Calculated properties

| Crystal | Case | Theory | Remark | Result |
|---|---|---|---|---|
| a 5-atom Bi cluster on bare GaAs(110) | lowest form found, unreacted with the surface | DFT-PBEsol | the same calculation in r2SCAN+rVV10 missed its lab check | cluster binding energy per atom vs. separated adatoms on the surface (positive = bound) 0.69 eV; detachment energy of one atom to an isolated adatom 0.37 eV; binding energy per atom relative to free atoms (positive = bound) 2.82 eV; E_frag (3 + 2 atoms, fragments adsorbed) 1.40 eV |
| rock-salt MgO | missing Mg atom paired with a Sc dopant on a Mg site, charge 0, spin 1/2, about Cs symmetry, nucleus: O with 6 Mg at 2.08 to 2.14 Å, 2.94 Å from the atom with the most spin, mean of 2 alike | r²SCAN on HSE06 geometries | HSE06, which gave the structure, may spread the hole too far; in a test radical the isotropic part was over 25% off the all-electron value | ¹⁷O hyperfine coupling (Axx + Ayy + Azz)/3 -3.71 MHz; ¹⁷O dipolar hyperfine coupling T (A∥ = a_iso + 2T) -5.76 MHz |
| intermediate of the gas-phase reaction Ru(C2H5)Cp(CO)2 + HOSiH2OSiH2OH → Ru(OSiH2OSiH2OH)Cp(CO)2 + C2H6 | singlet, whose only reacting bonds are the old Ru-C and the old H-O and the new H-C; path: proton relay through the neighboring OH; second reactant: a molecular model of a pair of neighbouring silanols; surface modeled: silica | ωB97X-D3(BJ) | - | ruthenium–oxygen distance for the bond that the reaction forms 4.10 Å; Mayer bond order (MBO) of the Ru–O bond created during the reaction 0.00; hydrogen–carbon distance for the bond that the reaction forms 1.15 Å; Mayer bond order (MBO) of the H–C bond created during the reaction 0.69; hydrogen–oxygen distance for the bond that the reaction forms 1.65 Å; Mayer bond order (MBO) of the H–O bond created during the reaction 0.16 |
| hydroxylated m-HfO2(-111) with 2.3 terminal and 2.3 bridging OH groups per nm² | band of the antisymmetric Hf-O stretch of O bonded to three Hf and Si (one mode per cell) at the reacting site after the step O-H* + SiH3(NSi2H6) → O-SiH3* + disilazane, 1.3 nm² cell | rev-vdW-DF2 | the product may have lower forms | average length of the stretching bonds 2.202 Å |
| α-cristobalite SiO2(101) with a single-silanol density of 4.9 nm⁻² | band of the skeletal bend at CH bonded to two C and Ru (mixed with the antisymmetric Ru-C stretch of CH bonded to two C and Ru; the lower in wavenumber of 2 such; one mode per cell) at the reacting site before the step O-Ru(EtCp)* + N2H4 → O-Ru(NHNH2)* + EtCpH (earlier: Ru(EtCp)(dmpd) binds at O-H and loses dmpd as Hdmpd; dmpd = 2,4-dimethylpentadienyl), 1.6 nm² cell | DFT-PBEsol | not checked against measurements; another conformer than in r2SCAN+rVV10; rough, from few k-points | in-plane infrared intensity Ix + Iy per cell 0.1 km/mol |
| Ru(10-10) with 9.8×10¹⁴ O/cm² on its terrace | etch step *RuO + *O → RuO2(g) (the Ru is an adatom, and takes O from the terrace), 0.92 nm² cell | rev-vdW-DF2//r²SCAN+rVV10 | not checked against measurements; another form of the site takes a further ligand with no barrier; its electronic state is in doubt; r2SCAN+rVV10's magnetism here may be an artefact | ΔE_rxn before desorption of the products -0.25 eV; energy change to the adsorbed product in its lowest-energy binding mode found -1.64 eV |
| clean GaN(10-10) slab | surface N atom (bonded to 3 Ga, and to Si of the adsorbate; level with the adsorbate-free surface's top heavy atom; one of 2 alike) beside reacted Si2H6 (split into H4Si2 (on N) and 2 × H (on Ga)), coverage 1.01 per nm² | r²SCAN+rVV10 | other products may be lower | distance from N to its nearest bonded Ga neighbour 1.96 Å; distance from N to its farthest bonded Ga neighbor 2.04 Å; N(surface)-Si(adsorbate) bond distance 1.74 Å |
| gas-phase reaction WO(CH3O)2Cl2 + CH3OH → WO(CH3O)3Cl + HCl | - | transition-state theory with Eckart tunneling on ωB97M-V//ωB97X-D3(BJ) | this method missed its lab check on rates; overstated, as the saddle lies below the reactants | base-10 logarithm of the high-pressure-limit probability of reaction per collision at 100 °C -4.2; base-10 logarithm of the high-pressure-limit probability of reaction per collision at 200 °C -4.4; base-10 logarithm of the high-pressure-limit probability of reaction per collision at 300 °C -4.5; base-10 logarithm of the high-pressure-limit probability of reaction per collision at 400 °C -4.6 |
| non-crystalline Ga-Zn oxide of metal composition Ga:Zn = 1:1 | O atom (bonded to 2 Ga and 2 Zn; 3.76 Å from the defect) at interstitial H (charge +1; as a hydroxyl; nearest metals Zn at 2.2 Å, Ga at 2.3 Å, Zn at 2.4 Å, Zn at 2.6 Å and Ga at 2.6 Å) | LAK on r²SCAN geometries | such values missed their lab check; a learned potential made the glass | ¹⁷O NMR quadrupolar coupling parameter C_Q 2.32 MHz |
| SiO2 on Si0.75Ge0.25(001) biaxially strained to the Si lattice constant | Si atom (bonded to 4 Si at 2.34 to 2.62 Å; 2.1 Å from the defect's centre; 3.4 Å into the Si0.75Ge0.25 from the interface) at a Ge vacancy (charge -1; spin moment 1 μB; 2.1 Å into the Si0.75Ge0.25 from the interface) in a stack | PBEsol ΔSCF on HSE06 geometries | atoms' shifts narrowly missed their lab check; one small model of the interface; the alloy is an ordered stand-in; the frozen core made Si's shifts 12% too large in test molecules | Si 2p ΔBE (initial-state part, ref. mean BE inside Si0.75Ge0.25 without the defect) -0.72 eV; final-state shift ΔE_fin(Si 2p) relative to the defect-free Si0.75Ge0.25 interior mean -0.03 eV |
| wurtzite GaN with Be on 8.33% of the cation sites and Ge on 8.33% of the cation sites | stress-free, one quasi-random Ga40Be4Ge4N48 cell, uniform polarization reversal through the layered hexagonal structure | DFT-r2SCAN | not checked against measurements | polarisation switching barrier 456.8 meV per formula unit; energy of the switched state referenced to the as-built state, dopants staying on the same sites -0.8 meV per formula unit; spontaneous polarisation along c, taken as half the switched charge 136.0 μC cm⁻² |
| amorphous In-Ga-Zn oxide (In:Ga:Zn = 1:1:2) | O atom (bonded to 1 In and 2 Zn at 1.82 to 2.14 Å), defect-free, quenched sample 8 | HSE06 on r²SCAN geometries | such values missed their lab check; a learned potential made the glass | ¹⁷O NMR quadrupolar coupling parameter C_Q 4.04 MHz |